First-principles data

An antimony-for-lead substitution (site 2 of 4) in ordered PbS0.125Te0.875 [P-1] (1 of 16 replaced) was studied in r2SCAN+rVV10, where its calculated width of the largest electronic gap close to EF equals 0.775 eV and its calculated occupied-unoccupied gap equals 0.000 eV.
PtAg2Cu5 [Cm] was studied in BLYP, where its density of states within about 0.4 eV of the Fermi energy equals 0.316 states/eV per atom.
A neutral vacancy on the lanthanum sublattice (site 2 of 2) in La3TiPd12 [P4/mmm] (supercell size: 32 atoms, reference: pure elements) was studied in r2SCAN+D3(BJ)-ATM+SOC (remark: doubtful: it includes the strain energy of another functional's geometry), where its E_form equals 5.09 eV.
Within rev-vdW-DF2, Sn2OF5 [C2/m] is found to have a calculated width of the largest electronic gap close to EF of 2.349 eV and a calculated occupied-unoccupied gap of 2.349 eV.
Within HSE06, a (100) slab of Cd4ZnS4Te [I-4m2] (slab thickness = 8.3 Å) is found to have a mean distance to the closest neighbouring atom of 2.472 Å, an extent of the slab's atomic coordinates along the surface normal of 7.321 Å and a closest atom–atom distance of 2.307 Å.
Within MACE-MPA-0 (machine-learned potential), a hafnium-for-scandium substitution (next to 8 Ag) in Sc5RhAg4 [P4/mmm] (1 of 20 replaced) is found to have a substitution energy of 0.79 eV.
Within r2SCAN, Na substituting for Fe in rhombohedral BiFeO3 [R3c] (1 in 8) is found to have a calculated width of the largest electronic gap close to EF of 0.678 eV and a calculated occupied-unoccupied gap of 0.000 eV.
Within r2SCAN, a neutral antimony antisite on the hafnium site in HfSb2 (hafnium diantimonide) [P4/nmm] (supercell of 24 atoms, under antimony-rich conditions) is found to have an E_form of 1.35 eV.
Within PBEsol, a (100) slab of LaCu2GaGe [P4/nmm] (slab thickness = 8.4 Å) is found to have a workfunction of 4.02 eV.
Ag2Ga [P2/m] was studied in r2SCAN, where its calculated bandgap equals 0.00 eV.
Within PBEsol, a (100) slab of Pd2Ni [C2/m] (slab thickness = 9.8 Å) is found to have a workfunction of 4.92 eV.
A 2D sheet of TiSn4S5Se5 [Cm] (2 monolayers) was studied in LDA (remark: doubtful), where its E_vac − E_VBM equals 5.93 eV.
A nickel-for-copper substitution (site 2 of 2) in famatinite-type Cu3AsSe4 (1 of 12 replaced) was studied in r2SCAN, where its density of states within about 0.4 eV of the Fermi energy equals 0.400 states/eV per atom.
Within r2SCAN, the (110) surface of half-Heusler MgCuSb [F-43m] (6.5 Å film) is found to have a workfunction of 4.25 eV.
Within MACE-MPA-0 (machine-learned potential), La2Ni3Pd3Au [Cm] is found to have a maximum zone-centre vibrational frequency of the computational cell of 191.7 cm-1.
Ca6SnSiNF [F-43m] was studied in HSE06, where its absorption edge at α = 10 μm⁻¹ equals 1.426 eV, its power reflection coefficient at 589 nm equals 34.02 %, its refractive index at a wavelength of 589 nm equals 3.457, its absorption index k at 589 nm equals 1.046, its refractive index at a wavelength of 193 nm equals 0.994 and its absorption index k at 193 nm equals 1.584.